Computed values

Within PET-OMAD-S (machine-learned potential), Si2CGe (P3m1) is found to have an E_form of 0.27 eV per atom. Within SCAN, Zr2TiWSi8 (C222) (remark: doubtful: it includes the strain energy of another functional's geometry) is found to have an E_form of -0.40 eV per atom. ordered Ga0.6Al0.4P (Cm) was studied in DFT (LDA), where its E_form equals -0.48 eV per atom. Within RPBE, Zn2CdSb2P4 (P-42m) is found to have an E_form of 0.16 eV per atom.